Simulation summary

Crystal & System & Theory & Remark & Segregation energy from a substitutional site in bulk W (negative if bound) (most stable site) [eV] \\
\hline
Si at the Σ5 (310)[001] symmetric tilt grain boundary in bcc W & one solute atom per 0.79 nm² & RPBE & the same calculation in r2SCAN missed its lab check & -1.05 \\